Simulation summary

When an O atom (bonded to 1 In and 2 Ga; 2.89 Å from the defect) at an O vacancy holding one H (charge -1; as H on metal; the missing O was bonded to 3 In and 1 Ga; nearest metals Ga at 1.5 Å, In at 2.4 Å, In at 2.4 Å, In at 2.5 Å and Ga at 3.6 Å) in amorphous In-Ga-O with In:Ga = 1:1 is calculated with LAK on r2SCAN geometries (remark: such values missed their lab check; a learned potential made the glass; it may ionize in a larger cell; metals trap two of the electrons, and in HSE06 such forms are almost never as stable as charge +1), the nuclear quadrupole coupling constant C_Q of ¹⁷O is 4.32 MHz.

We ran r²SCAN on an O atom (bonded to 2 In and 2 Ga; 3.59 Å from the defect) at an O vacancy holding two H (charge +2; as one H on metal and a hydroxyl; the missing O was bonded to 2 In and 2 Ga; nearest metals Ga at 1.8 Å, In at 2.4 Å, Ga at 2.4 Å, In at 2.4 Å and Ga at 3.4 Å) in amorphous In-Ga oxide (In:Ga = 3:1) (remark: such values missed their lab check; a learned potential made the glass) and found that its nuclear quadrupole coupling constant C_Q of ¹⁷O is -1.98 MHz and its quadrupole asymmetry parameter η is 0.86.

When an O atom (bonded to 3 Ga at 1.80 to 2.18 Å) in amorphous Ga-Zn-O with Ga:Zn = 5:1 (defect-free, melt-quenched sample 5) is calculated with LAK on r2SCAN geometries (remark: such values missed their lab check; a learned potential made the glass; the sign means little, as η is near 1), the nuclear quadrupole coupling constant C_Q of ¹⁷O is 4.71 MHz.

When an O atom (bonded to 4 In; 2.81 Å from the defect) at an O vacancy (charge +2; the missing O was bonded to 3 In; nearest metals In at 2.3 Å, In at 2.3 Å, In at 2.4 Å, Zn at 3.1 Å and In at 3.6 Å) in amorphous In-Zn-O with In:Zn = 2:1 is calculated with r²SCAN (remark: such values missed their lab check; a learned potential made the glass), the nuclear quadrupole coupling constant C_Q of ¹⁷O is 1.53 MHz and the quadrupole asymmetry parameter η is 0.52.